Calculated properties

Task: estimate the HSE06 on r2SCAN geometries result for an O atom (bonded to 3 In; 3.88 Å from the defect) at interstitial H (charge -1; as a hydroxyl; nearest metals Ga at 2.5 Å, Zn at 2.7 Å, In at 2.7 Å, Zn at 3.1 Å and In at 3.2 Å) in amorphous oxide with a metal composition of In:Ga:Zn = 4:1:1 (remark: such values missed their lab check; a learned potential made the glass; it may ionize in a larger cell; metals trap two of the electrons, and in HSE06 such forms are almost never as stable as charge +1).
Answer: ¹⁷O NMR quadrupolar coupling parameter C_Q 5.35 MHz